Relaxed structures from a DFT study of Ga on Si's site near the interface of amorphous SiO2 on amorphous InGaZnO4

They can include metastable forms and reference structures, such as a clean host or a free molecule. Learned potentials proposed many of the starting structures, and made any amorphous part.

A periodic cell (Ga21In20O150Si34Zn20, net moment 1 μB), relaxed in HSE06:
245
Lattice="11 0 0 0 11 0 0 0 26.3236" pbc="T T T"
O 4.739 10.33 0.035
Si 9.298 10.098 0.107
O 7.607 9.983 0.179
O 9.734 0.566 0.445
O 6.696 1.911 0.396
O 4.635 3.783 0.548
O 1.55 7.491 0.521
Zn 8.825 2.173 0.585
Zn 0.438 5.8 0.582
Ga 6.257 0.173 0.718
O 2.161 2.501 0.712
O 2.112 10.452 0.808
In 5.394 5.809 0.932
O 9.535 6.046 0.992
O 6.661 7.456 1.122
O 9.986 9.052 1.166
In 8.632 7.596 1.886
Ga 0.92 8.725 1.914
Zn 2.989 3.875 1.973
In 1.889 1.01 2.192
O 9.036 3.234 2.18
O 1.042 4.732 2.189
O 6.038 10.789 2.478
O 4.311 5.407 2.68
Zn 4.601 9.391 2.725
O 2.702 8.467 2.842
Ga 10.677 3.611 2.863
O 10.954 7.487 3.087
O 0.732 10.255 3.12
O 5.98 2.837 3.189
O 0.425 2.005 3.304
O 3.495 10.938 3.341
O 3.111 2.53 3.43
Zn 7.845 2.495 3.468
O 8.157 8.551 3.658
Ga 5.539 4.505 3.804
Zn 3.648 6.995 3.753
O 7.003 5.609 3.929
Zn 0.791 5.906 3.899
Zn 7.399 10.301 3.852
In 5.023 1.198 4.011
O 8.541 0.842 4.24
Ga 2.224 9.856 4.159
O 5.127 8.214 4.258
O 10.346 4.527 4.496
In 10.624 0.62 4.646
In 9.945 8.171 4.781
O 2.405 6.138 4.94
Zn 6.827 7.396 4.853
Ga 2.544 2.201 5.164
O 6.147 10.883 5.262
O 1.726 0.556 5.386
In 8.402 4.944 5.379
O 4.747 4.575 5.464
O 7.287 3.169 5.59
O 2.613 9.011 5.709
O 10.542 9.845 5.723
O 8.585 6.956 5.83
O 4.241 1.877 5.894
Zn 5.041 9.311 5.968
O 0.178 7.02 6.107
O 1.854 3.559 6.241
O 10.099 1.863 6.301
Zn 10.862 3.656 6.328
Ga 3.133 4.972 6.288
In 7.922 1.258 6.354
Ga 1.882 7.525 6.523
Ga 5.633 3.521 6.745
O 6.215 7.939 6.947
In 1.977 10.484 7.247
O 9.44 4.787 7.286
O 8.159 10.512 7.439
O 2.977 6.37 7.453
Ga 10 6.629 7.506
Ga 4.488 0.967 7.633
O 6.115 1.832 7.596
Zn 10.025 9.833 7.6
O 4.234 10.146 7.555
O 6.578 4.904 7.684
O 3.978 3.88 7.902
Ga 7.512 8.847 7.867
O 2.728 1.255 8.155
O 1.585 8.621 8.189
Zn 10.352 1.657 8.336
O 9.202 8.13 8.257
O 8.473 2.22 8.435
Zn 5.698 6.625 8.4
Ga 2.385 3.007 8.467
O 0.302 10.981 8.45
Ga 7.954 4.019 8.601
O 0.553 3.256 8.73
O 0.347 6.169 8.787
Ga 6.793 1.465 9.39
In 2.284 6.959 9.405
O 4.343 7.63 9.507
Ga 10.776 4.678 9.65
O 6.823 9.105 9.57
O 5.011 0.705 9.664
In 4.731 9.614 9.69
Zn 4.816 4.068 9.824
O 6.61 3.286 9.92
O 8.943 4.866 9.931
Zn 0.922 9.629 9.989
O 3.108 2.993 10.257
O 6.295 6.131 10.428
O 3.493 5.54 10.562
O 7.656 0.689 10.813
O 2.856 10.107 10.752
In 8.341 9.643 10.857
O 10.297 10.309 10.851
In 3.164 1.102 11.027
O 1.387 7.975 11.102
Ga 7.931 5.823 11.216
O 0.537 4.947 11.314
Ga 4.777 6.714 11.318
O 9.764 2.456 11.426
Zn 2.371 4.27 11.525
O 8.978 7.267 11.645
In 7.731 2.63 11.791
Ga 10.585 0.85 11.856
O 1.283 1.542 12.001
O 4.734 8.448 12.091
O 5.718 2.458 12.339
In 0.127 6.88 12.348
Zn 10.561 3.796 12.587
O 7.575 4.604 12.552
In 2.696 8.881 12.746
O 7.55 9.444 12.761
O 3.615 1.12 13.093
O 4.566 5.684 13.072
O 2.184 6.827 13.389
O 9.946 10.99 13.427
Si 5.136 1.514 13.548
O 2.46 4.148 13.455
Zn 8.516 7.89 13.511
Ga 5.756 9.162 13.541
O 10.143 5.463 13.57
O 5.93 0.096 13.666
Zn 7.915 0.15 13.657
O 10.399 8.34 13.727
O 1.377 10.071 13.795
In 5.974 4.214 13.898
Si 3.121 5.598 13.898
O 8.229 2.022 13.952
In 1.906 2.053 13.997
O 10.85 2.657 14.136
Si 10.841 9.829 14.185
O 6.73 7.777 14.438
O 4.107 9.184 14.554
O 5.17 2.523 14.781
Si 9.446 2.487 14.938
Si 9.729 5.36 15.131
O 8.995 3.959 15.45
O 6.352 5.324 15.514
O 3.429 5.628 15.482
O 8.697 6.581 15.475
Si 7.053 6.721 15.649
O 10.364 9.997 15.743
O 2.172 2.015 15.957
O 0.097 5.399 15.964
Si 4.093 9.691 16.106
O 9.704 1.513 16.194
O 5.419 10.595 16.295
O 2.785 10.523 16.534
O 7.926 10.721 16.618
Si 9.528 10.99 16.705
Si 3.599 5.118 17.015
Si 2.527 1.021 17.138
O 4.411 3.744 17.071
O 6.68 7.393 17.068
O 4.25 8.478 17.151
Si 6.519 0.184 17.299
O 6.351 1.79 17.418
Si 0.569 5.498 17.494
O 2.099 4.975 17.626
Si 5.003 2.544 17.943
O 0.413 7.043 17.88
Si 5.29 7.489 17.891
O 3.84 1.425 18.013
O 4.476 6.108 17.957
O 1.331 0.989 18.216
O 10.019 10.813 18.226
O 10.578 4.625 18.456
O 6.368 10.561 18.786
Si 10.998 0.797 19.07
O 10.148 2.154 19.273
O 5.751 8.063 19.346
O 5.394 3.12 19.414
Ga 0.813 7.516 19.516
O 2.697 7.945 19.611
Si 10.354 3.673 19.734
Si 5.805 9.585 19.926
O 4.25 9.876 20.345
O 3.15 4.039 20.394
O 10.867 8.676 20.442
O 0.403 0.22 20.518
O 1.494 6.195 20.573
O 0.654 3.713 20.674
Si 4.722 3.861 20.661
O 9.102 4.148 20.671
O 5.287 5.363 20.912
Si 3.292 8.738 20.959
Si 1.846 4.698 21.055
Si 0.528 9.832 21.327
O 6.633 9.783 21.285
O 2.076 9.461 21.698
O 4.039 7.618 21.841
O 4.953 3.005 22.011
Si 5.051 6.385 22.134
Si 8.819 3.985 22.254
O 6.501 6.99 22.445
O 7.529 3.057 22.511
O 2.006 4.78 22.656
O 10.798 9.966 22.746
O 8.929 8.07 22.849
Si 6.706 10.375 22.803
O 6.051 0.85 22.893
Si 6.104 2.448 22.989
O 10.144 3.429 22.99
O 8.554 5.431 22.991
O 8.284 10.612 23.101
Si 7.891 6.904 23.22
O 4.439 5.55 23.404
Si 9.422 9.522 23.414
Si 2.957 5.064 23.907
O 6.049 9.382 23.868
O 5.782 2.918 24.507
Si 10.551 3.457 24.561
O 2.392 6.339 24.747
O 0.714 2.37 24.822
O 2.953 3.686 24.77
O 7.613 6.936 24.825
O 9.675 9.454 24.996
O 2.956 0.92 25.098
O 2.826 9.087 25.078
O 10.881 4.945 25.158
O 9.12 3.193 25.316
Si 2.226 2.367 25.418
In 8.696 5.278 25.644
In 6.196 8.453 25.643
Si 2.756 7.583 25.721
Si 3.143 10.486 25.885
Si 5.939 3.234 26.081
O 4.307 7.303 26.213
O 6.87 4.567 26.319

A periodic cell (Ga21In20O150Si34Zn20, charge +1), relaxed in HSE06:
245
Lattice="11 0 0 0 11 0 0 0 26.3236" pbc="T T T"
O 6.856 4.577 0.006
O 4.717 10.361 0.045
Si 9.276 10.127 0.11
O 7.587 10.014 0.185
O 6.662 1.935 0.392
O 9.714 0.592 0.456
O 4.594 3.831 0.508
O 1.546 7.502 0.536
Zn 8.793 2.191 0.599
Zn 0.46 5.794 0.571
Ga 6.229 0.2 0.728
O 2.151 2.516 0.68
O 2.085 10.47 0.799
In 5.412 5.827 0.979
O 9.57 6.035 1.012
O 6.728 7.434 1.127
O 9.984 9.061 1.129
In 8.691 7.591 1.928
Ga 0.904 8.746 1.921
Zn 2.972 3.894 1.97
In 1.871 1.031 2.185
O 9.012 3.261 2.179
O 1.038 4.742 2.188
O 6.022 10.803 2.482
O 4.299 5.416 2.69
Zn 4.575 9.411 2.731
O 2.667 8.483 2.849
Ga 10.657 3.632 2.86
O 10.905 7.508 3.087
O 0.708 10.276 3.117
O 5.963 2.854 3.18
O 0.401 2.022 3.29
O 3.474 10.955 3.332
O 3.091 2.542 3.415
Zn 7.829 2.516 3.479
O 8.152 8.57 3.67
Ga 5.529 4.516 3.817
Zn 3.625 7.01 3.753
O 6.992 5.623 3.928
Zn 0.765 5.928 3.9
Zn 7.383 10.314 3.856
In 5.009 1.21 4.003
O 8.525 0.857 4.239
O 5.11 8.223 4.239
Ga 2.199 9.883 4.165
O 10.328 4.548 4.492
In 10.608 0.638 4.644
Zn 6.811 7.409 4.848
In 9.929 8.196 4.81
O 2.382 6.154 4.937
Ga 2.533 2.217 5.154
O 6.123 10.892 5.258
O 1.715 0.573 5.377
In 8.386 4.963 5.389
O 4.734 4.595 5.47
O 7.272 3.184 5.583
O 2.6 9.027 5.708
O 10.562 9.865 5.735
O 8.569 6.974 5.845
O 4.231 1.897 5.883
Zn 5.017 9.317 5.953
O 0.166 7.034 6.117
O 1.839 3.573 6.226
O 10.089 1.879 6.298
Zn 10.853 3.671 6.324
Ga 3.113 4.984 6.284
In 7.911 1.274 6.354
Ga 1.871 7.54 6.524
Ga 5.615 3.53 6.745
O 6.194 7.94 6.923
In 1.954 10.496 7.241
O 9.431 4.799 7.291
O 2.961 6.379 7.45
O 8.151 10.511 7.408
Ga 9.992 6.641 7.52
O 4.222 10.152 7.546
Ga 4.477 0.973 7.612
O 6.102 1.839 7.593
Zn 10.014 9.85 7.606
O 6.57 4.907 7.685
Ga 7.499 8.846 7.83
O 3.964 3.887 7.902
O 2.721 1.26 8.142
O 1.583 8.632 8.197
Zn 10.345 1.67 8.333
O 9.188 8.145 8.265
O 8.46 2.22 8.43
Zn 5.696 6.627 8.39
Ga 2.379 3.007 8.472
O 0.29 10.993 8.46
Ga 7.948 4.02 8.596
O 0.55 3.264 8.724
O 0.336 6.182 8.801
Ga 6.776 1.465 9.387
In 2.283 6.958 9.404
O 4.343 7.624 9.502
O 6.807 9.109 9.533
Ga 10.775 4.68 9.65
O 5.002 0.704 9.662
In 4.717 9.613 9.66
Zn 4.809 4.067 9.814
O 6.602 3.285 9.919
O 8.942 4.84 9.941
Zn 0.926 9.622 9.985
O 3.106 2.983 10.258
O 6.307 6.139 10.428
O 3.497 5.536 10.56
O 7.656 0.685 10.803
In 8.341 9.636 10.793
O 2.858 10.098 10.753
O 10.299 10.282 10.864
In 3.18 1.092 11.025
O 1.393 7.967 11.112
Ga 7.939 5.817 11.215
O 0.542 4.933 11.315
Ga 4.782 6.71 11.307
O 9.776 2.425 11.435
Zn 2.376 4.265 11.518
O 9.007 7.25 11.633
In 7.742 2.638 11.767
Ga 10.594 0.82 11.866
O 1.292 1.511 12.008
O 4.728 8.429 12.098
O 5.734 2.445 12.349
In 0.129 6.866 12.347
Zn 10.583 3.764 12.583
O 7.579 4.599 12.552
In 2.696 8.867 12.74
O 7.541 9.427 12.697
O 3.633 1.103 13.095
O 4.567 5.668 13.073
O 2.181 6.812 13.4
O 2.46 4.131 13.451
Zn 8.532 7.911 13.466
Ga 5.771 9.143 13.523
O 9.961 10.963 13.453
Zn 7.923 0.142 13.55
Si 5.154 1.494 13.553
O 10.136 5.436 13.555
O 5.944 0.072 13.666
O 10.404 8.317 13.766
O 1.391 10.04 13.836
O 8.235 1.995 13.93
In 5.975 4.194 13.883
Si 3.122 5.58 13.889
In 1.92 2.035 13.984
O 10.859 2.628 14.151
Si 10.852 9.807 14.22
O 6.789 7.778 14.431
O 4.143 9.145 14.568
O 5.195 2.498 14.793
Si 9.44 2.453 14.925
Si 9.727 5.317 15.109
O 8.988 3.925 15.443
O 6.35 5.325 15.492
O 3.418 5.6 15.483
O 8.729 6.537 15.518
Si 7.086 6.702 15.63
O 10.385 9.99 15.791
O 2.243 2.023 15.941
O 0.124 5.316 15.92
Si 4.141 9.669 16.106
O 9.667 1.499 16.207
O 5.474 10.566 16.292
O 2.839 10.515 16.532
O 7.967 10.647 16.799
Si 9.55 10.988 16.754
Si 3.624 5.091 17
Si 2.609 1.024 17.108
O 4.452 3.731 17.074
O 6.705 7.37 17.054
O 4.271 8.471 17.184
Si 6.525 0.145 17.351
O 6.415 1.762 17.449
Si 0.6 5.457 17.428
O 2.118 4.955 17.645
O 0.465 7.054 17.719
Si 5.066 2.534 17.936
Si 5.321 7.454 17.872
O 3.913 1.411 18.006
O 4.479 6.088 17.954
O 1.429 1.023 18.203
O 10.109 10.882 18.273
O 10.563 4.712 18.451
O 6.221 10.539 18.828
Si 0.132 0.84 19.085
Ga 0.54 7.687 19.299
O 5.78 7.982 19.348
O 10.387 2.234 19.395
O 5.439 3.128 19.413
Si 10.379 3.785 19.758
O 2.533 7.451 19.85
Si 5.671 9.502 19.914
O 4.048 9.602 20.217
O 3.196 4.119 20.321
O 10.761 8.722 20.424
O 0.578 0.188 20.499
O 1.635 6.462 20.453
Si 4.769 3.854 20.659
O 9.071 4.131 20.656
O 0.627 4.152 20.719
Si 1.991 4.85 21.037
O 5.338 5.335 20.988
Si 3.218 8.525 21.048
Si 0.515 9.83 21.343
O 6.386 9.765 21.317
O 1.983 9.244 21.741
O 4.902 2.973 22
O 4.033 7.506 21.959
Si 8.79 3.963 22.248
Si 5.133 6.335 22.234
O 7.481 3.055 22.484
O 6.552 7.019 22.459
O 2.182 5.051 22.594
O 10.742 10.029 22.713
O 8.987 8.054 22.843
Si 6.611 10.355 22.817
O 5.999 0.846 22.935
Si 6.065 2.443 22.999
O 10.118 3.389 22.97
O 8.564 5.42 22.96
O 8.211 10.567 22.991
Si 7.945 6.896 23.236
Si 9.377 9.543 23.392
O 4.575 5.514 23.532
O 6.016 9.366 23.914
Si 3.048 5.09 23.959
O 5.758 2.943 24.502
Si 10.522 3.445 24.553
O 2.91 3.651 24.673
O 0.682 2.352 24.8
O 2.465 6.323 24.824
O 7.667 6.937 24.833
O 9.624 9.528 24.968
O 2.929 0.912 25.068
O 10.876 4.933 25.132
O 2.827 9.086 25.089
O 9.091 3.196 25.307
Si 2.196 2.352 25.393
In 8.696 5.272 25.696
In 6.23 8.454 25.69
Si 2.782 7.603 25.778
Si 3.129 10.496 25.889
Si 5.91 3.26 26.08
O 4.328 7.353 26.29

A periodic cell (Ga41In40O300Si69Zn40, charge +1), relaxed in HSE06:
490
Lattice="11 11 0 -11 11 0 0 0 26.3236" pbc="T T T"
O -4.119 4.577 0.03
O -6.257 10.337 0.013
O 4.749 10.346 0.046
Si -1.704 10.1 0.129
Si 9.303 10.114 0.08
O -3.394 9.987 0.17
O 7.616 9.999 0.198
O 9.748 11.581 0.408
O -4.323 12.915 0.401
O 6.707 12.922 0.4
O 1.558 7.503 0.534
O -1.272 11.568 0.47
O -6.39 14.805 0.509
O 1.56 18.495 0.531
Zn -2.167 2.182 0.574
Zn 0.449 5.807 0.586
Zn -2.19 13.168 0.618
O 4.639 14.796 0.56
Zn 0.462 16.795 0.577
O 2.157 2.513 0.685
Ga -4.747 11.173 0.719
Ga 6.261 11.189 0.729
O 2.174 13.508 0.718
O -8.88 10.461 0.804
O 2.12 10.467 0.812
In -5.602 5.821 0.953
In 5.424 5.811 0.951
O -1.449 6.056 0.998
O -1.434 17.03 1.016
O 6.726 7.429 1.123
O -4.327 7.461 1.123
O -0.986 20.058 1.113
O -1.02 9.053 1.185
In -2.364 7.591 1.91
Ga 0.916 8.729 1.934
In -2.304 18.604 1.902
Ga 0.933 19.741 1.911
Zn 2.988 3.887 1.965
Zn 2.993 14.885 1.984
O -1.956 3.243 2.167
O 1.05 4.739 2.186
In -9.104 12.022 2.186
In 1.891 12.021 2.199
O -1.969 14.247 2.196
O 1.051 15.739 2.195
O -4.959 10.784 2.478
O 6.039 10.804 2.486
O 4.319 5.409 2.678
Zn -6.397 9.395 2.746
Zn 4.596 9.409 2.727
O 4.313 16.418 2.693
O 2.697 8.478 2.849
Ga -0.318 3.619 2.859
O -8.3 8.476 2.852
Ga -0.323 14.624 2.868
O -0.052 7.489 3.096
O -10.265 10.268 3.115
O 0.732 10.266 3.126
O -0.061 18.508 3.084
O -5.018 13.843 3.187
O 5.985 13.85 3.19
O 0.427 2.012 3.294
O -7.502 10.947 3.341
O 3.496 10.951 3.347
O 0.424 13.017 3.306
O -7.889 13.538 3.418
O 3.114 13.54 3.438
Zn -3.153 13.511 3.494
Zn 7.85 13.505 3.458
Zn 3.652 7.004 3.748
O -2.843 8.556 3.674
O 8.174 8.572 3.653
Ga -5.456 15.51 3.809
Ga 5.547 15.516 3.813
Zn 3.647 18.003 3.765
O -3.989 5.621 3.933
Zn 0.791 5.912 3.91
Zn -3.598 10.308 3.86
Zn 7.402 10.313 3.853
O -3.993 16.614 3.926
Zn 0.789 16.924 3.893
In -5.971 12.203 4.009
In 5.026 12.212 4.015
O 5.133 8.224 4.245
Ga -8.779 9.873 4.166
Ga 2.225 9.87 4.167
O 8.546 11.855 4.235
O -5.872 8.216 4.27
O -2.457 11.849 4.25
O -0.65 4.531 4.494
O -0.651 15.545 4.499
In -0.372 0.631 4.645
In -0.373 11.631 4.652
Zn 6.833 7.409 4.833
In -1.052 8.182 4.793
In -1.054 19.186 4.799
O 2.413 6.145 4.936
Zn -4.169 7.402 4.872
O 2.397 17.149 4.947
Ga -8.448 13.21 5.157
Ga 2.547 13.213 5.172
O -4.853 10.89 5.265
O 6.152 10.895 5.265
In -2.593 4.948 5.383
O -9.269 11.567 5.384
O 1.73 11.567 5.391
In -2.595 15.964 5.385
O -6.246 15.585 5.467
O 4.751 15.59 5.469
O -3.706 14.181 5.591
O 7.288 14.178 5.59
O -8.388 9.023 5.715
O 2.626 9.022 5.712
O -0.444 9.854 5.728
O -0.437 20.858 5.729
O -2.404 6.958 5.842
O -2.425 17.977 5.829
O -6.753 12.887 5.89
O 4.246 12.891 5.898
Zn -5.954 9.318 5.975
Zn 5.044 9.318 5.963
O 0.189 7.026 6.107
O 0.177 18.032 6.122
O 1.861 3.566 6.234
O 1.856 14.569 6.25
O -0.898 1.87 6.3
Zn -0.129 3.66 6.33
Ga 3.136 4.981 6.285
O -0.894 12.878 6.305
Zn -0.134 14.673 6.328
Ga 3.134 15.983 6.294
In -3.07 12.271 6.364
In 7.924 12.266 6.352
Ga 1.89 7.537 6.524
Ga 1.884 18.535 6.529
Ga -5.363 14.53 6.747
Ga 5.637 14.532 6.748
O 6.213 7.948 6.942
O -4.773 7.949 6.952
In -9.021 10.492 7.249
O -1.55 4.791 7.29
In 1.984 10.495 7.25
O -1.557 15.803 7.289
O 2.985 6.378 7.449
O -2.832 10.521 7.44
O 8.169 10.514 7.427
Ga -0.994 6.638 7.505
O 2.98 17.381 7.457
Ga -0.985 17.635 7.531
Zn -0.967 9.843 7.603
O -6.758 10.152 7.562
O 4.24 10.157 7.553
Ga -6.504 11.973 7.627
Ga 4.495 11.979 7.631
O -4.881 12.844 7.601
O 6.122 12.841 7.598
Zn -0.967 20.843 7.604
O -4.412 4.913 7.682
O -4.417 15.911 7.692
Ga 7.519 8.849 7.851
Ga -3.478 8.857 7.874
O -7.017 14.888 7.901
O 3.984 14.892 7.906
O 1.597 8.63 8.19
O -8.262 12.26 8.155
O 2.736 12.265 8.163
O 1.59 19.63 8.2
Zn -0.643 1.663 8.335
O -1.788 8.14 8.26
Zn -0.638 12.67 8.337
O -1.793 19.138 8.265
Zn -5.293 6.631 8.398
Zn 5.706 6.631 8.392
O -2.522 13.231 8.44
O 8.478 13.224 8.437
Ga 2.393 3.011 8.462
O -10.692 10.99 8.458
O 0.308 10.991 8.454
Ga 2.392 14.018 8.475
Ga -3.036 4.026 8.596
Ga -3.036 15.03 8.604
O 0.562 3.261 8.721
O 0.561 14.264 8.746
O 0.354 6.179 8.787
O 0.358 17.173 8.808
In 2.296 6.962 9.4
Ga -4.206 12.483 9.398
Ga 6.798 12.473 9.391
In 2.296 17.968 9.414
O -6.646 7.638 9.506
O 4.358 7.629 9.504
Ga -0.215 4.682 9.639
O -4.163 9.125 9.577
O 6.829 9.114 9.555
In -6.256 9.621 9.698
In 4.737 9.618 9.674
O -5.98 11.714 9.673
O 5.022 11.71 9.666
Ga -0.21 15.682 9.676
Zn -6.176 15.076 9.816
Zn 4.825 15.081 9.827
O -2.047 4.864 9.935
O -4.382 14.301 9.934
O 6.618 14.296 9.918
O -2.045 15.865 9.939
Zn 0.933 9.641 9.986
Zn 0.933 20.625 9.993
O -7.883 13.996 10.253
O 3.121 14.005 10.263
O -4.694 6.139 10.423
O -4.679 17.144 10.444
O 3.51 5.543 10.562
O 3.504 16.553 10.573
O 2.868 10.111 10.742
In 8.348 9.656 10.83
O -8.134 10.112 10.763
O -3.331 11.715 10.819
O 7.667 11.698 10.816
In -2.646 9.678 10.857
O -0.686 10.326 10.863
O -0.693 21.303 10.857
In -7.826 12.107 11.021
In 3.184 12.107 11.017
O 1.398 7.979 11.094
O 1.405 18.982 11.121
Ga -3.058 5.834 11.21
Ga -3.047 16.822 11.228
O 0.555 4.946 11.302
Ga -6.207 6.728 11.318
Ga 4.793 6.718 11.313
O 0.543 15.954 11.342
O -1.215 2.451 11.419
Zn 2.387 4.27 11.519
O -1.213 13.474 11.464
Zn 2.381 15.28 11.531
O -2.009 7.277 11.636
O -1.975 18.238 11.678
In -3.242 13.643 11.802
In 7.751 13.656 11.772
Ga -0.402 0.845 11.856
Ga -0.39 11.864 11.868
O 1.295 1.538 12.011
O 1.308 12.551 11.998
O 4.735 8.446 12.089
O -6.237 8.466 12.081
In 0.129 6.878 12.321
O 5.74 13.461 12.338
O -5.25 13.479 12.37
In 0.154 17.89 12.381
O -3.418 4.619 12.548
Zn -0.395 3.777 12.576
Zn -0.425 14.817 12.633
O -3.378 15.611 12.58
In 2.703 8.872 12.726
O 7.554 9.431 12.731
In -8.285 8.903 12.754
O -3.42 9.479 12.769
O 4.573 5.675 13.075
O -7.362 12.12 13.088
O 3.64 12.12 13.085
O 4.591 16.702 13.08
O 2.187 6.816 13.382
O -1.034 11.001 13.441
O 9.957 10.997 13.436
O 2.214 17.85 13.411
O 2.463 4.134 13.452
O -0.856 5.454 13.536
Zn -2.465 7.911 13.493
Ga -5.207 9.177 13.525
Ga 5.758 9.162 13.531
Si 5.159 12.514 13.543
O 2.488 15.165 13.463
Zn -2.47 18.9 13.509
Zn 7.923 11.155 13.579
Si -5.85 12.522 13.562
O -0.579 8.339 13.713
O -5.037 11.117 13.683
O 5.944 11.088 13.661
Zn -3.057 11.189 13.698
O -0.737 16.469 13.675
O -9.612 10.087 13.827
O 1.4 10.071 13.777
O -0.59 19.354 13.759
Si 3.123 5.586 13.885
O 8.23 13.021 13.916
In -5.016 15.209 13.888
In 5.987 15.214 13.891
Si 3.149 16.614 13.908
In 1.918 2.028 14.006
O -2.73 13.065 14.024
In 1.945 13.066 13.983
O -0.142 2.648 14.145
Si -0.133 9.827 14.167
O -0.103 13.658 14.162
Si -0.152 20.844 14.211
O -4.229 7.792 14.441
O 6.722 7.769 14.413
O -6.851 9.198 14.533
O 4.109 9.165 14.56
O -5.842 13.529 14.796
O 5.194 13.518 14.781
Si -1.565 2.48 14.914
Si -1.491 13.509 14.992
Si -1.272 5.342 15.088
Si -1.21 16.417 15.217
O -2.017 3.955 15.422
O -4.627 5.333 15.502
O 3.415 5.613 15.479
O -2.267 6.573 15.481
O -4.642 16.311 15.513
O 3.45 16.628 15.496
O -2.313 17.598 15.457
Si -3.916 6.723 15.643
O -1.869 14.984 15.562
Si -3.951 17.717 15.621
O -0.586 9.977 15.736
O -0.646 21.024 15.769
O 0.12 5.339 15.906
O 2.218 13.015 15.941
O -8.832 13.002 15.976
Si -6.856 9.679 16.091
Si 4.089 9.68 16.105
O -1.358 1.526 16.192
O -1.22 12.507 16.231
O 0.074 16.655 16.151
O -5.53 10.578 16.307
O 5.408 10.594 16.283
O -8.163 10.513 16.506
O 2.778 10.506 16.546
O -3.021 10.726 16.589
O 7.909 10.684 16.711
Si -1.418 10.975 16.692
Si 9.5 11.01 16.726
Si 3.61 5.098 16.998
O 6.675 7.391 17.04
Si 3.634 16.12 17.025
O -4.27 7.377 17.076
O -6.702 8.448 17.108
Si -8.429 11.993 17.131
Si 2.542 12.021 17.123
O -6.577 14.732 17.075
O 4.436 14.739 17.08
O 4.243 8.477 17.176
Si -4.423 11.178 17.292
Si 6.482 11.162 17.327
Si 0.584 5.46 17.421
O -4.603 12.786 17.405
O 6.353 12.769 17.46
O 2.103 4.967 17.637
Si 0.616 16.512 17.648
O 0.44 7.054 17.726
O 2.138 15.971 17.654
O 4.466 6.095 17.95
Si -5.67 7.486 17.885
Si 5.297 7.466 17.868
Si -5.956 13.528 17.922
O -7.113 12.409 18.001
O 3.842 12.414 18.02
Si 5.003 13.535 17.962
O 4.51 17.107 17.973
O -0.922 10.734 18.214
O -9.595 11.918 18.24
O 1.331 12.019 18.189
O 10.002 10.904 18.25
O 0.573 18.003 18.287
O -0.448 4.697 18.431
O -0.369 15.548 18.51
O 6.216 10.524 18.799
O -4.519 10.563 18.786
Si 0.07 0.78 19.087
Si 0.025 11.759 19.051
Ga 0.509 7.66 19.317
O 5.759 7.985 19.344
O -5.211 8.079 19.332
O -0.877 13.069 19.304
O -0.602 2.222 19.381
O -5.566 14.113 19.4
O 5.361 14.103 19.441
O 2.606 19.107 19.612
Si -0.617 3.768 19.742
Si 1.151 18.404 19.724
O 2.526 7.452 19.835
Si -0.632 14.586 19.775
Si 5.668 9.51 19.905
Si -5.119 9.599 19.923
O 4.045 9.609 20.215
O 3.203 4.108 20.317
O -6.648 9.942 20.344
O 1.644 6.452 20.443
O -0.272 8.644 20.481
O -10.609 11.089 20.498
O 0.499 11.122 20.464
O 3.136 15.061 20.464
O 0.176 19.452 20.477
O -1.912 4.137 20.648
O 1.319 17.059 20.592
O 0.637 4.145 20.691
O 0.669 14.541 20.719
Si -6.224 14.841 20.651
Si 4.712 14.858 20.69
O -1.889 15.081 20.689
Si -7.657 8.806 20.877
O 5.314 16.348 20.902
Si 1.996 4.84 21.027
Si 3.213 8.524 21.034
O -5.661 16.327 20.973
Si 1.78 15.615 21.114
O -4.273 9.763 21.282
Si 0.485 9.791 21.349
O 6.387 9.785 21.303
Si 0.647 20.748 21.341
O -6.936 7.637 21.744
O 1.974 9.24 21.723
O -8.797 9.552 21.744
O 4.028 7.499 21.942
O -6.087 13.97 21.997
O 4.957 13.99 22.03
Si -5.962 6.401 22.094
Si -2.182 3.998 22.245
Si 5.128 6.327 22.217
Si -2.196 14.926 22.269
O -4.508 6.981 22.445
O 6.545 7.007 22.458
O -3.507 14.015 22.497
O 7.535 14.071 22.513
O 2.173 5.036 22.587
O -0.251 9.998 22.738
O 1.925 15.759 22.707
O -0.168 20.856 22.708
Si -4.3 10.355 22.804
Si 6.68 10.364 22.797
O -2.012 18.996 22.829
O -2.424 5.459 22.947
O -2.089 8.094 22.864
O 8.292 10.528 22.913
O -4.995 11.814 22.866
O -0.842 3.447 22.966
O 6.092 11.859 22.957
Si -4.929 13.407 22.985
Si 6.116 13.46 23.014
O -0.88 14.367 23.014
O -2.465 16.373 22.992
Si -3.12 6.908 23.217
O -2.74 10.638 23.169
Si -3.063 17.862 23.235
O 4.385 16.567 23.348
Si 9.427 9.478 23.352
O 4.569 5.505 23.516
Si -1.608 9.54 23.452
Si 3.043 5.092 23.949
O -4.956 9.348 23.853
O 6.089 9.38 23.905
Si 2.934 16.065 23.911
O -5.246 13.88 24.499
O 5.799 13.957 24.52
Si -0.456 3.468 24.55
Si -0.452 14.435 24.58
O 2.916 3.663 24.684
O 0.694 2.364 24.801
O 2.465 6.339 24.801
O -3.386 6.923 24.823
O 0.725 13.362 24.831
O 2.967 14.688 24.775
O 2.385 17.336 24.765
O -3.34 17.92 24.835
O -1.382 20.495 24.942
O -1.3 9.458 25.019
O -0.108 4.951 25.147
O -8.176 9.084 25.079
O 2.846 9.094 25.092
O -8.058 11.915 25.078
O 2.971 11.926 25.097
O -0.122 15.93 25.158
O -1.89 3.21 25.294
O -1.878 14.177 25.345
Si 2.207 2.355 25.396
Si 2.239 13.371 25.425
In -4.808 8.452 25.647
In -2.302 5.288 25.665
In 6.25 8.45 25.675
In -2.292 16.257 25.688
Si 2.761 18.585 25.728
Si 2.791 7.605 25.769
Si -7.856 10.486 25.875
Si 3.158 10.5 25.898
Si -5.079 14.229 26.07
Si 5.947 14.252 26.101
O -6.686 7.304 26.213
O 4.337 7.34 26.273
O -4.14 15.556 26.3
